Within OFR2, orthorhombic IrCo2Al4 (Cmmm) is found to have a volume per atom of 13.4 Å3/atom.
tetragonal BaAg4Zn4(101) surface (I4/m) (8.1 Å film) was studied in SG4, where its calculated band gap Eg equals 0.00 eV.
Within HISS, orthorhombic BaMgO2 (Pnma) is found to have a calculated lowest direct bandgap of 5.582 eV.
Heusler PrAu2In was studied in r2SCAN meta-GGA, where its magnetic moment equals 0.59 μB per atom.